non-spin-polarized r2SCAN+rVV10//rev-vdW-DF2 in VASP gives conversion of the ring species cyclo[CH(O)CH2CH2CHCHCH2CH2CH]* to cyclo[CCH(O)CH2CH2CHCHCH2CH2]* with release of H* onto Rh(100) (remark: the same calculation in rev-vdW-DF2 missed its lab check; these minima needn't be the lowest) a forward activation energy from the local minimum immediately preceding the transition state of 0.069 eV and a reverse E_a from the product-side minimum next to the TS of 0.767 eV.